Calculated properties

When one Kr atom in LaAlO3 (amorphous) (most favorable site in one cell, center to nearest glass atom 2.52 Å before insertion, shortest contact after insertion 2.76 Å for Kr–O, no thermal motion) is calculated with r2SCAN+rVV10 (remark: a learned potential made the glass), the Bader charge of Kr is 0.00 e, the largest displacement of an atom of the glass is 0.35 Å and the strain energy of the glass is 0.51 eV.

When one Kr atom in amorphous ZrSiO4 (at one cell's bottleneck, in a ring of 2 Zr, 4 Si and 6 O atoms, centred 1.66 Å from the nearest atom of the undisturbed glass, closest contact Kr to O 2.57 Å, at the transition state) is calculated with r2SCAN+rVV10 (remark: a learned potential made the glass; bonds of the glass change), the Bader charge of Kr is 0.01 e, the largest displacement of an atom of the glass is 1.17 Å and the strain energy of the glass is 2.46 eV.